DFT results

At the LDA level, Al2BP2As (P3m1) shows a m_h* (harmonic average over directions) of 0.275 m_e.
At the r²SCAN+D3(BJ)-ATM+SOC level, an isolated sheet of Mo3 S2 Se3 Te1 (No. 8) (layer count 1) shows a m_h* (harmonic average over directions) of 0.614 m_e.
At the rev-vdW-DF2 level, an isolated sheet of Mo2 S4 Te2 W1 (No. 8) (2 layers thick) shows a m_h* (harmonic average over directions) of 2.820 m_e.
At the HSE06 level, Hf1 In2 O7 Si1 (No. 8) (remark: doubtful) shows a m_h* (harmonic average over directions) of 2.399 m_e.
According to PBEsol, GaB4P4Sb (I-4) has a m_h* (harmonic average over directions) of 0.359 m_e.
At the TASK level, a sheet of ZrSe2 (P63mc) (2 layers) shows a m_h* (harmonic average over directions) of 0.228 m_e.
According to r²SCAN+rVV10, an isolated sheet of Pb1 Sn1 Te2 (No. 38) (3 layers thick) has a m_h* (harmonic average over directions) of 0.122 m_e.
At the GAM level, Pb5 S3 Se1 Te1 (No. 44) shows a m_h* (harmonic average over directions) of 0.141 m_e.
According to PBEsol, BaSrH2Br4 (Pm) has a m_h* (harmonic average over directions) of 3.028 m_e, a VRH shear modulus G of 9.36 GPa, an E_Hill of 24.49 GPa, a highest zone-center phonon frequency of the computed cell of 4025 cm-1, a mixing enthalpy with respect to Pm BaHBr2 and Pm SrHBr2 of -0.684 meV/atom and a Poisson's ratio ν_H in the Hill approximation of 0.308.
At the vdW-DF3-opt1 level, Cd4 S3 Te1 (No. 8) (remark: doubtful: the gap is so narrow that the bands may be inverted) shows a m_h* (harmonic average over directions) of 0.166 m_e.
At the MGGAC level, Ca9TeSe2C9 (P-62m) shows a m_h* (harmonic average over directions) of 0.663 m_e and a median photon energy of the optical transitions of 6.048 eV.
At the HISS level, Cr3CoTe4Br4 (P1) shows a m_h* (harmonic average over directions) of 0.528 m_e and a maximum site-projected spin moment of 3.482 Bohr magnetons.